First-principles data

| Compound | Space group | Case | observed | Functional | Result |
|---|---|---|---|---|---|
| Ge1 Te2 | C2/c | (001) slab, t_film = 17.2 Å | - | AM05 | calculated smallest direct gap 0.501 eV |
| argutite (GeO2) | - | (100) slab, t_film = 6.6 Å | bulk GeO2 (rutile, P42/mnm): band gap 4.68 eV | DFT-LDA | calculated smallest direct gap 2.378 eV |
| ordered Ga0.6Al0.4P0.8Sb0.2 | Cm | - | - | HISS | calculated smallest direct gap 1.844 eV; hole mass (harmonic mean over directions) 0.301 m_e |
| Mg1 Se2 | C2/m | (100) slab, t_film = 9.2 Å | - | HSE06 hybrid DFT | calculated smallest direct gap 0.625 eV |
| Cd2 Hg1 O3 | Imm2 | (010) slab, t_film = 5.4 Å | - | DFT-LDA | calculated smallest direct gap 0.366 eV |
| LuPO4 | I41/a | - | LuPO4 (I41/amd): band gap 8.27 eV (approximate) | HSE06 hybrid DFT | calculated smallest direct gap 7.875 eV |
| β-PbO2 | - | (100) slab, t_film = 7.5 Å | - | GW (G0W0 from r2SCAN) | calculated smallest direct gap 1.810 eV |
| Bi2 F12 Mg1 | P-1 | freestanding sheet, layer number N = 1 | - | HSE12s | calculated smallest direct gap 5.516 eV |
| Hg1 O3 Zn2 | Fdd2 | (010) slab, t_film = 5.1 Å | - | r2SCAN meta-GGA | calculated smallest direct gap 2.009 eV |
| ordered Cs0.5K0.5C | Pnma | (010) slab, t_film = 11.7 Å | - | HSE06 hybrid DFT | calculated smallest direct gap 3.380 eV |
| Cd1 Hg2 S3 | I-4m2 | - | - | HISS+SOC | calculated smallest direct gap 1.315 eV |
| MgCd2Zn2Se5 | R3m | (11-20) surface, 4.1 Å film | - | optPBE-vdW | calculated smallest direct gap 2.152 eV |
| MgHg3Te4 | R3m | (11-20) surface, 4.6 Å film | - | HSE06 hybrid DFT | calculated smallest direct gap 2.273 eV |
| Ba2 Hf1 S2 Se2 | I4/mmm | (100) slab, t_film = 12.3 Å | - | r2SCAN meta-GGA | calculated smallest direct gap 1.285 eV |
| ordered Mg0.5Zn0.5Se | Pna2_1 | (010) slab, t_film = 8.2 Å | - | r2SCAN meta-GGA | calculated smallest direct gap 3.091 eV |
| S2 Se3 Te1 Zr3 | Cm | freestanding sheet, 2L | - | HSE06+D3 | calculated smallest direct gap 0.700 eV |
| ordered Ga0.2Al0.8P0.4As0.6 | R3m | (11-20) slab, t_film = 5.9 Å | - | HSE06 hybrid DFT | calculated smallest direct gap 1.003 eV |
| Br2 Cl4 Cs2 Sn1 | I4/mmm | - | - | HSEsol | calculated smallest direct gap 3.422 eV |
| Cl1 Sb1 Se1 | P2_1/m | freestanding sheet, 3L | - | HSE06+D3(BJ) | calculated smallest direct gap 1.741 eV; hole mass (harmonic mean over directions) 1.188 m_e |
| Ca1 Cd1 H1 P1 | P6_3mc | (11-20) slab, t_film = 8.4 Å | - | HSE06 hybrid DFT | calculated smallest direct gap 2.403 eV |
| S3 Sr1 | Aea2 | (010) slab, t_film = 8.1 Å | - | HSE06 hybrid DFT | calculated smallest direct gap 2.562 eV |
| ordered Cd0.25Zn0.75S0.5Se0.5 | Cm | - | - | r2SCAN+D4 | calculated smallest direct gap 1.865 eV |
| As1 Ba1 Cu1 | I4_1md | (100) slab, t_film = 4.4 Å | - | rev-vdW-DF2 | calculated smallest direct gap 0.154 eV |
| F1 H3 K2 Mg1 | Immm | - | - | HSE06 hybrid DFT | calculated smallest direct gap 5.007 eV; hole mass (harmonic mean over directions) 1.593 m_e |